1. PdYP in F-43m, cubic: PBEsol formation energy -1.08 eV/atom
2. GaZnCsF6 in P312, trigonal, on the lattice of CsZnAlF6: r²SCAN mean distance to the nearest neighbour 2.022 Å, mean distance from the Ga site to its 6 nearest neighbours 1.894 Å
3. zinc-blende gallium nitride in F-43m, cubic: PBEsol energy relative to the wurtzite structure 5.96 meV/atom
4. CuPd2Pt in Cmmm, orthorhombic: PBEsol resistivity at 300 K 6.2 μΩ cm
5. Ga2Au2Y in I4/mmm, tetragonal: optB88-vdW volume 20.5 Å³/atom
6. Zn2Be2TeSe3 in C2, monoclinic: SCAN (remark: doubtful: it includes the strain energy of another functional's geometry) energy of mixing from BeZnTe2 and BeZnSe2 in the I-42d structure 19.74 meV/atom
7. FeBr4 in Cmmm, orthorhombic: LDA largest spin moment on one atom 1.700 μB
8. SnIn2BeAs2P2 in C2, monoclinic, at 2 GPa: HSE06 (remark: without LO-TO splitting) highest zone-center phonon 559 cm-1